Simulation summary

We ran LDA on the (112̄0) face of MoSiC₂ (space group P6₃mc) (4.6 Å thick layer) and found that its surface energy is 2.14 J/m2.
When the (010) face of Al₂GaP₂As (space group Imm2) (3.9 Å thick layer) is calculated with r²SCAN, the surface energy is 0.74 J/m2.